| Compound | Case | Functional | Remark | Result |
|---|---|---|---|---|
| two-atom system of uncharged Hf and Tl in free space | lowest electronic state found, relative to the separate atoms | scalar-relativistic Hartree-Fock | not checked against measurements; lacks spin-orbit coupling, which matters here | interaction energy ΔE_int at 2 Å 6.859 eV; interaction energy ΔE_int at 2.2 Å 2.947 eV; interaction energy ΔE_int at 2.4 Å 1.074 eV; interaction energy ΔE_int at 2.6 Å 0.185 eV |
| two-atom system of uncharged La and Pb in free space | lowest electronic state found, relative to the separate atoms | scalar-relativistic ωB97M-V | not checked against measurements | interaction energy ΔE_int at 0.9 Å 602.4 eV; interaction energy ΔE_int at 1 Å 383.5 eV; interaction energy ΔE_int at 1.1 Å 249.3 eV |
| two-atom system of uncharged Re and Os in free space | lowest electronic state found, relative to the separate atoms | scalar-relativistic Hartree-Fock | not checked against measurements; lacks spin-orbit coupling, which matters here | interaction energy ΔE_int at 1.1 Å 174.8 eV; interaction energy ΔE_int at 1.2 Å 107.2 eV; interaction energy ΔE_int at 1.3 Å 65.36 eV; interaction energy ΔE_int at 1.4 Å 39.82 eV; interaction energy ΔE_int at 1.5 Å 24.44 eV; interaction energy ΔE_int at 1.6 Å 15.33 eV |
| free pair of neutral lutetium atoms | lowest electronic state found, relative to the separate atoms | scalar-relativistic ωB97M-V | not checked against measurements | interaction energy ΔE_int at 0.9 Å 427.6 eV; interaction energy ΔE_int at 1 Å 254.7 eV; interaction energy ΔE_int at 1.1 Å 156.1 eV; interaction energy ΔE_int at 1.2 Å 98.80 eV; interaction energy ΔE_int at 1.3 Å 63.35 eV; interaction energy ΔE_int at 1.4 Å 41.32 eV |